Simulation summary

When SrLa2Y4NiBi5S2 in #160 is calculated with r2SCAN+rVV10, the E_f is -1.4 eV per atom.